Calculated properties

When Mg at the Σ3 (112)[1-10] symmetric tilt grain boundary in fcc Cu (one solute atom per 0.63 nm²) is calculated with DFT-PBEsol (remark: only its sign in r2SCAN was checked against measurements), the Rice-Wang change in work of separation per solute atom, solute at its most stable site on either fracture surface (negative if embrittling) is -0.49 eV. We ran RPBE on interstitial O at the coincidence interface of C54 TiSi2(001) with Si-terminated 3C-SiC(111) (one solute atom in 0.59 nm², cells matched 3:7 at the surfaces, in-plane twist 10.7°, SiC strains 1.6% and 1%, abc setting ordered shortest to longest) (remark: the same calculation in r2SCAN missed its lab check; an idealized interface, with no sites tried inside the SiC; includes a transfer of charge that parted faces wouldn't have) and found that its Rice-Wang change in work of separation per solute atom, solute on the SiC fracture surface (negative if embrittling) is -0.59 eV. We ran DFT (r2SCAN) on B at the Ir(111)/3C-SiC(111) coincidence interface with Si-terminated SiC (areal solute density 1/0.77 nm⁻², commensurate 4:3 surface cells, θ = 30°, ε(SiC) = 1.9%, 1.9%) (remark: this method missed its lab check; an idealized interface, with no sites tried inside the SiC; the conductor would break within itself first; includes a transfer of charge that parted faces wouldn't have) and found that its Rice-Wang change in work of separation per solute atom, solute on the SiC fracture surface (negative if embrittling) is -0.16 eV and its solute effect on work of separation, ΔW_sep per unit area, solute on the SiC cleavage surface is -0.03 J m-2. We ran RPBE on the P-doped Σ3(110) twist grain boundary in bcc molybdenum (solute coverage of one atom per 0.84 nm²) (remark: only its sign in r2SCAN was checked against measurements) and found that its Rice-Wang change in work of separation per solute atom, solute at its most stable site on either fracture surface (negative if embrittling) is -1.93 eV. When Al substituting for Si at the coincidence interface of Si-terminated CoSi2(111) with Ru(0001) (one solute atom per 0.86 nm², matched at 7:13 surface cells, rotated by 5.2°, Ru strained by 2% and 2%) is calculated with DFT (r2SCAN) (remark: this method missed its lab check; an idealized interface, with no sites tried inside the Ru; the conductor would break within itself first), the Rice-Wang change in work of separation per solute atom, solute on the CoSi₂ fracture surface (negative if embrittling) is 0.31 eV and the solute effect on work of separation, ΔW_sep per unit area, solute on the CoSi₂ cleavage surface is 0.06 J m-2. We ran DFT-PBEsol on Sn impurity at the (101̄1) symmetric tilt boundary with [12̄10] tilt axis in hexagonal close-packed Ru (solute coverage of one atom per 0.66 nm²) (remark: only its sign in r2SCAN was checked against measurements) and found that its Rice-Wang change in work of separation per solute atom, solute at its most stable site on either fracture surface (negative if embrittling) is -2.52 eV. We ran DFT-PBEsol on O at the coincidence interface of Ru(0001) with β-Si₃N₄(0001) (areal solute density 1/1.58 nm⁻², commensurate 25:3 surface cells, θ = 30°, ε(Si₃N₄) = 2.6%, 2.6%) (remark: the same calculation in r2SCAN missed its lab check; an idealized interface, with no sites tried inside the Si3N4) and found that its free-surface minus interface segregation energy per solute atom (Rice-Wang, negative = embrittling), with the solute on the Ru fracture surface is -1.27 eV. When F segregant at the O-terminated Mo(110)/SiO₂(0001) coincidence interface (SiO₂ as α-quartz) (areal solute density 1/1.19 nm⁻², commensurate 17:6 surface cells, θ = 4.7°, ε(SiO₂) = -0.9%, -4.3%) is calculated with DFT-PBEsol (remark: the same calculation in r2SCAN missed its lab check; an idealized interface, with no sites tried inside the SiO2; the partner has distorted; the conductor would break within itself first; the fracture surfaces are metastable; the bare oxygen-rich face may have a lower form), the free-surface minus interface segregation energy per solute atom (Rice-Wang, negative = embrittling), with the solute on the Mo fracture surface is -1.15 eV. We ran DFT-PBEsol on F at the coincidence interface of Rh(111) with Si-terminated 3C-SiC(111) (one solute atom per 0.75 nm², matched at 4:3 surface cells, rotated by 30°, SiC strained by 0.7% and 0.7%) (remark: the same calculation in r2SCAN missed its lab check; an idealized interface, with no sites tried inside the SiC; the conductor would break within itself first) and found that its free-surface minus interface segregation energy per solute atom (Rice-Wang, negative = embrittling), with the solute on the Rh fracture surface is -1.83 eV. When substitutional B on Si sites at the (114)[11̄0] symmetric tilt grain boundary of C11b-MoSi₂ (solute coverage of one atom per 0.81 nm²) is calculated with DFT-PBEsol (remark: not checked against measurements; the fracture surfaces are metastable), the Rice-Wang change in work of separation per solute atom, solute at its most stable site on either fracture surface (negative if embrittling) is 0.40 eV. When oxygen segregated at the W(001)∥TiN(001) coincidence interface (areal solute density 1/0.80 nm⁻², commensurate 8:9 surface cells, θ = 45°, ε(TiN) = -0.2%, -0.2%) is calculated with DFT (r2SCAN) (remark: this method missed its lab check; an idealized interface, with no sites tried inside the TiN), the Rice-Wang change in work of separation per solute atom, solute on the TiN fracture surface (negative if embrittling) is -0.04 eV and the solute effect on work of separation, ΔW_sep per unit area, solute on the TiN cleavage surface is -0.01 J m-2. When O dopant in an interstitial position at the Σ5 [001](210) symmetric tilt grain boundary in NiAl of CsCl type (solute coverage of one atom per 0.73 nm²) is calculated with DFT-PBEsol (remark: not checked against measurements), the Rice-Wang change in work of separation per solute atom, solute at its most stable site on either fracture surface (negative if embrittling) is -1.19 eV. When Si at the coincidence interface of Mo(001) with TiN(001) (one solute atom per 0.79 nm², matched at 8:9 surface cells, rotated by 45°, TiN strained by -0.7% and -0.7%) is calculated with DFT-PBEsol (remark: the same calculation in r2SCAN missed its lab check; an idealized interface, with no sites tried inside the TiN), the Rice-Wang change in work of separation per solute atom, solute on the TiN fracture surface (negative if embrittling) is 3.15 eV. When B in an interstitial site at the commensurate Al₃Sc(111)/low-quartz SiO₂(0001) interface with O termination on the SiO₂ side (areal solute density 1/0.87 nm⁻², commensurate 3:4 surface cells, θ = 30°, ε(SiO₂) = 1.7%, 1.7%) is calculated with DFT-PBEsol (remark: the same calculation in r2SCAN missed its lab check; an idealized interface, with no sites tried inside the SiO2; the partner has distorted; a lower structure may exist; the conductor would break within itself first; the fracture surfaces are metastable; the bare oxygen-rich face may have a lower form), the Rice-Wang change in work of separation per solute atom, solute on the Al₃Sc fracture surface (negative if embrittling) is 0.67 eV. We ran DFT (r2SCAN) on Mo substituting for Si at the Σ11 (113)[1-10] symmetric tilt grain boundary in fluorite CoSi2 (one solute atom per 0.94 nm²) (remark: not checked against measurements; the host has moments that may be an artifact; the fracture surfaces are metastable) and found that its change in Griffith work of interfacial separation per solute atom (Rice-Wang, negative if embrittling), solute kept at the site where cleavage finds it is 0.54 eV, its areal change in separation energy caused by the solute, with no solute rearrangement to other sites on the fracture surface is 0.09 J m-2 and its E_seg^FS (substitutional in bulk CoSi₂ → as-cleaved surface site, negative = bound) is 0.27 eV. When Sn substituting for Ni at the (110) twin boundary in MnP-type NiSi (one solute atom per 0.68 nm²) is calculated with RPBE (remark: not checked against measurements; the fracture surfaces are metastable), the Rice-Wang change in work of separation per solute atom, solute at its most stable site on either fracture surface (negative if embrittling) is -3.43 eV.